First-principles data

Within a dielectric-dependent hybrid + spin-orbit coupling, the interface of AgNbO3 with NaNbO3 grown on SrTiO3(001) (remark: this method failed a lab check: barrier for electrons) is found to have a conduction band offset ΔEc (positive if lower in AgNbO3) of 0.293 eV.

Within HSE06 + spin-orbit coupling, the interface of ZnO with Mg0.1875Cd0.1875Zn0.625O grown on Cd0.25Zn0.75O(0001) is found to have a conduction band offset ΔEc (positive if lower in ZnO) of -0.106 eV, a calculated bandgap of ZnO of 2.47 eV and a calculated bandgap of Mg0.1875Cd0.1875Zn0.625O of 2.45 eV.

Within a dielectric-dependent hybrid + spin-orbit coupling, β-Al0.25In0.25Ga1.5O3/β-Al1.25Ga0.75O3 on β-Ga2O3(010) is found to have a conduction band offset ΔEc (positive if lower in β-Al0.25In0.25Ga1.5O3) of 1.30 eV, a calculated bandgap of β-Al0.25In0.25Ga1.5O3 of 5.02 eV and a calculated bandgap of β-Al1.25Ga0.75O3 of 6.37 eV.

Within HSE06 + spin-orbit coupling, GaAs0.25Sb0.75/Al0.9375Ga0.0625As on In0.3125Ga0.6875As(001) is found to have a conduction band offset ΔEc (positive if lower in GaAs0.25Sb0.75) of -0.134 eV, a valence band offset ΔEv (positive if lower in Al0.9375Ga0.0625As) of 1.23 eV, a calculated bandgap of GaAs0.25Sb0.75 of 0.692 eV and a calculated bandgap of Al0.9375Ga0.0625As of 1.79 eV.

Within HSE06 + spin-orbit coupling, the interface of In0.1875Ga0.8125As0.75Sb0.25 with AlxGa1−xAs (x = 0.9375) grown on GaAs(001) is found to have a conduction band offset ΔEc (positive if lower in In0.1875Ga0.8125As0.75Sb0.25) of 0.236 eV, a valence band offset ΔEv (positive if lower in Al0.9375Ga0.0625As) of 1.01 eV, a calculated bandgap of In0.1875Ga0.8125As0.75Sb0.25 of 0.726 eV and a calculated bandgap of Al0.9375Ga0.0625As of 1.97 eV.

Si0.59375Ge0.28125Sn0.125/Si on Si0.875Ge0.125(001) was studied in HSE06 + spin-orbit coupling, where its conduction band offset ΔEc (positive if lower in Si0.59375Ge0.28125Sn0.125) equals -0.144 eV, its valence band offset ΔEv (positive if lower in Si) equals 0.656 eV, its calculated bandgap of Si0.59375Ge0.28125Sn0.125 equals 0.535 eV and its calculated bandgap of Si equals 1.05 eV.

Within HSE06 + spin-orbit coupling, the interface of Si1−xGex (x = 0.9375) with Si0.625Ge0.3125Sn0.0625 grown on Si0.375Ge0.625(001) is found to have a conduction band offset ΔEc (positive if lower in Si0.0625Ge0.9375) of -0.312 eV, a valence band offset ΔEv (positive if lower in Si0.625Ge0.3125Sn0.0625) of 0.433 eV, a calculated bandgap of Si0.0625Ge0.9375 of 0.769 eV and a calculated bandgap of Si0.625Ge0.3125Sn0.0625 of 0.890 eV.

Al0.25Ga0.75N/In0.1875Ga0.8125N on ZnO(10−10) was studied in HSE06 + spin-orbit coupling, where its conduction band offset ΔEc (positive if lower in Al0.25Ga0.75N) equals -0.678 eV, its calculated bandgap of Al0.25Ga0.75N equals 3.43 eV and its calculated bandgap of In0.1875Ga0.8125N equals 2.44 eV.

the interface of InxGa1−xAs (x = 0.4375) with Al0.375Ga0.625As0.625Sb0.375 grown on GaAs(001) was studied in HSE06 + spin-orbit coupling, where its conduction band offset ΔEc (positive if lower in In0.4375Ga0.5625As) equals 0.654 eV, its valence band offset ΔEv (positive if lower in Al0.375Ga0.625As0.625Sb0.375) equals -0.179 eV, its calculated bandgap of In0.4375Ga0.5625As equals 0.784 eV and its calculated bandgap of Al0.375Ga0.625As0.625Sb0.375 equals 1.26 eV.

the interface of In0.5625Al0.0625Ga0.375As with In0.1875Al0.8125As0.8125Sb0.1875 grown on InP(001) was studied in HSE06 + spin-orbit coupling, where its conduction band offset ΔEc (positive if lower in In0.5625Al0.0625Ga0.375As) equals 0.834 eV, its valence band offset ΔEv (positive if lower in In0.1875Al0.8125As0.8125Sb0.1875) equals 0.165 eV, its calculated bandgap of In0.5625Al0.0625Ga0.375As equals 0.691 eV and its calculated bandgap of In0.1875Al0.8125As0.8125Sb0.1875 equals 1.69 eV.

the interface of AlxGa1−xN (x = 0.4375) with AlxGa1−xN (x = 0.6875) grown on AlN(10−10) was studied in HSE06 + spin-orbit coupling, where its conduction band offset ΔEc (positive if lower in Al0.4375Ga0.5625N) equals 0.292 eV, its calculated bandgap of Al0.4375Ga0.5625N equals 4.33 eV and its calculated bandgap of Al0.6875Ga0.3125N equals 4.86 eV.

Within HSE06 + spin-orbit coupling, Al0.5625Ga0.4375As0.5Sb0.5/InP on InP(001) is found to have a conduction band offset ΔEc (positive if lower in Al0.5625Ga0.4375As0.5Sb0.5) of -0.746 eV, a valence band offset ΔEv (positive if lower in InP) of 0.602 eV, a calculated bandgap of Al0.5625Ga0.4375As0.5Sb0.5 of 1.53 eV and a calculated bandgap of InP of 1.38 eV.

Within HSE06 + spin-orbit coupling, In0.875Ga0.125As/In0.1875Al0.8125As0.625Sb0.375 on In0.625Al0.375As(001) is found to have a conduction band offset ΔEc (positive if lower in In0.875Ga0.125As) of 1.15 eV, a valence band offset ΔEv (positive if lower in In0.1875Al0.8125As0.625Sb0.375) of 0.0947 eV, a calculated bandgap of In0.875Ga0.125As of 0.362 eV and a calculated bandgap of In0.1875Al0.8125As0.625Sb0.375 of 1.60 eV.

the interface of CdSe1−xTex (x = 0.6875) with InP1−xSbx (x = 0.375) grown on CdSe0.6875Te0.3125(110) was studied in HSE06 + spin-orbit coupling (remark: this method failed a lab check: barrier for electrons), where its conduction band offset ΔEc (positive if lower in CdSe0.3125Te0.6875) equals -0.499 eV.

the interface of CdTe with ZnxMg1−xTe (x = 0.4375) grown on CdTe(001) was studied in HSE06 + spin-orbit coupling, where its conduction band offset ΔEc (positive if lower in CdTe) equals 0.699 eV, its valence band offset ΔEv (positive if lower in Zn0.4375Mg0.5625Te) equals 0.255 eV, its calculated bandgap of CdTe equals 1.27 eV and its calculated bandgap of Zn0.4375Mg0.5625Te equals 2.22 eV.

the interface of CaSnO3 with BiAlO3 grown on LSAT(001) was studied in a dielectric-dependent hybrid + spin-orbit coupling (remark: this method failed a lab check: barrier for electrons), where its conduction band offset ΔEc (positive if lower in CaSnO3) equals -1.19 eV.

Within HSE06 + spin-orbit coupling, the interface of InxGa1−xAs (x = 0.9375) with GaSb grown on In0.875Al0.125As(001) is found to have a conduction band offset ΔEc (positive if lower in In0.9375Ga0.0625As) of 0.964 eV, a valence band offset ΔEv (positive if lower in GaSb) of -0.632 eV, a calculated bandgap of In0.9375Ga0.0625As of 0.322 eV and a calculated bandgap of GaSb of 0.655 eV.

the interface of In0.9375Al0.0625As0.3125P0.6875 with Hg0.25Zn0.75Se0.25Te0.75 grown on InAs0.5P0.5(110) was studied in HSE06 + spin-orbit coupling (remark: this method failed a lab check: barrier for electrons), where its conduction band offset ΔEc (positive if lower in In0.9375Al0.0625As0.3125P0.6875) equals 0.451 eV.

In0.3125Ga0.6875As/In0.25Al0.6875Ga0.0625As on In0.25Al0.75As(001) was studied in HSE06 + spin-orbit coupling, where its conduction band offset ΔEc (positive if lower in In0.3125Ga0.6875As) equals 0.732 eV, its valence band offset ΔEv (positive if lower in In0.25Al0.6875Ga0.0625As) equals 0.387 eV, its calculated bandgap of In0.3125Ga0.6875As equals 0.801 eV and its calculated bandgap of In0.25Al0.6875Ga0.0625As equals 1.92 eV.

Within HSE06 + spin-orbit coupling, the interface of CdTe with Cd0.1875Mg0.8125Se0.3125Te0.6875 grown on CdTe(001) is found to have a conduction band offset ΔEc (positive if lower in CdTe) of 0.532 eV, a valence band offset ΔEv (positive if lower in Cd0.1875Mg0.8125Se0.3125Te0.6875) of 0.532 eV, a calculated bandgap of CdTe of 1.27 eV and a calculated bandgap of Cd0.1875Mg0.8125Se0.3125Te0.6875 of 2.33 eV.

Within HSE06 + spin-orbit coupling, In0.6875Ga0.3125As0.8125P0.1875/In0.4375Al0.5625As0.5P0.5 on In0.4375Al0.5625As0.5P0.5(001) is found to have a conduction band offset ΔEc (positive if lower in In0.6875Ga0.3125As0.8125P0.1875) of 0.713 eV, a valence band offset ΔEv (positive if lower in In0.4375Al0.5625As0.5P0.5) of 0.562 eV, a calculated bandgap of In0.6875Ga0.3125As0.8125P0.1875 of 0.694 eV and a calculated bandgap of In0.4375Al0.5625As0.5P0.5 of 1.97 eV.

Within HSE06 + spin-orbit coupling, Si0.84375Ge0.15625/Si0.53125Ge0.46875 on Si(001) is found to have a conduction band offset ΔEc (positive if lower in Si0.84375Ge0.15625) of 0.122 eV, a valence band offset ΔEv (positive if lower in Si0.53125Ge0.46875) of -0.324 eV, a calculated bandgap of Si0.84375Ge0.15625 of 1.00 eV and a calculated bandgap of Si0.53125Ge0.46875 of 0.799 eV.

the interface of InAs1−xSbx (x = 0.125) with In0.25Al0.75As0.5Sb0.5 grown on GaSb(001) was studied in HSE06 + spin-orbit coupling, where its conduction band offset ΔEc (positive if lower in InAs0.875Sb0.125) equals 1.15 eV, its valence band offset ΔEv (positive if lower in In0.25Al0.75As0.5Sb0.5) equals 0.0875 eV, its calculated bandgap of InAs0.875Sb0.125 equals 0.135 eV and its calculated bandgap of In0.25Al0.75As0.5Sb0.5 equals 1.38 eV.

Within HSE06 + spin-orbit coupling, the interface of InxGa1−xAs (x = 0.4375) with In0.125Ga0.875As0.5Sb0.5 grown on In0.5Al0.5As(001) is found to have a conduction band offset ΔEc (positive if lower in In0.4375Ga0.5625As) of 0.424 eV, a valence band offset ΔEv (positive if lower in In0.125Ga0.875As0.5Sb0.5) of -0.413 eV, a calculated bandgap of In0.4375Ga0.5625As of 0.645 eV and a calculated bandgap of In0.125Ga0.875As0.5Sb0.5 of 0.655 eV.